Computed values

O interstitial (O_i) near the interface, m-ZrO2(001) on a-SiO2, 4.1 Å from interface 1 in a-SiO2, bonded to 2 Si for q = 0 and to 2 Si for q = -2 by HSE06 (remark: one site in one model; includes a wider rearrangement of the stack; the defect moves or rebonds away from this site; not converged with the cell's size; its depth differs with its charge; this method missed its lab check) → transition level above valence band of monoclinic ZrO2 (0/-2) 2.78 eV, transition level below conduction band of monoclinic ZrO2 (0/-2) 2.43 eV, transition level above valence band of amorphous SiO2 (0/-2) 3.33 eV, transition level below conduction band of amorphous SiO2 (0/-2) 4.14 eV